formula; symmetry; experiment; theory; formation energy [eV per atom]
NaBrO3; No. 161; NaBrO3 (P213): formation enthalpy -334 kJ/mol (298 K); r²SCAN; -0.6